Computed values

NiFe5In6O18 (P-62m, no. 189) was studied in r2SCAN+U+rVV10, where its shear modulus of elasticity equals 56 GPa and its modulus of elasticity equals 152 GPa.
Within r2SCAN+U, Ruddlesden-Popper dicalcium manganate (I41/acd, no. 142) is found to have a shear modulus of elasticity of 85 GPa and a modulus of elasticity of 215 GPa.